alpha-germanium(II) sulfide | r²SCAN+D4 | G 23 GPa | tensile modulus 54 GPa
AlSbTeZn (#160), temperature: 600, carriers: electrons, doping: 19 | r²SCAN's bands with HSE06's correction to the gap (with spin-orbit coupling) | calculated band gap including spin-orbit coupling 1.83 eV
TaPt3 (Pmmn), (100) surface | r2SCAN | work function φ 5.08 eV
HfNi5 (F-43m) | r²SCAN+rVV10 | volume per atom 11.9 Å3/atom